Crystal & Symmetry & Case & Method & Average DOS within approximately ±0.4 eV of the Fermi level [states/eV per atom] \\
\hline
klockmannite CuSe & P63/mmc & - & r2SCAN+D3(BJ) & 0.348 \\
NbTiSi$_4$ & C2/m & in the ZrTiSi$_4$ lattice & DFT (PBE) & 0.421 \\